Calculated properties

monoclinic hafnium oxide, C atom occupying an O lattice site, charge +3, spin 1/2, on the O site with 3 Hf at a mean 2.08 Å, about C1 symmetry, nucleus: Hf with 7 O at 2.07 to 2.20 Å, 2.91 Å from the atom with the most spin; PBEsol on HSE06 geometries; net spin on the atom (in its Voronoi cell) 0.011 electrons
diamond cubic silicon [Fd-3m, cubic], substitutional Ge impurity neighboring a N interstitial defect, charge 0, spin 1/2, about Cs symmetry, nucleus: Si with 4 Si at 2.36 to 2.45 Å, 5.67 Å from the atom with the most spin; r2SCAN on HSE06 geometries; net spin on the atom (in its Voronoi cell) 0.061 electrons